DFT results

LAK on r2SCAN geometries run on amorphous InZnO_x (In/Zn = 5/1), metal atom (of those within 4 Å) whose 1s level changes most at interstitial H (charge +1) (remark: such values missed their lab check, which had only other elements; a learned potential made the glass; some sites include a lasting rearrangement of the glass) finished: absolute value of C_Q(¹¹⁵In), averaged over the 7 sites with 6-fold oxygen coordination = 137 MHz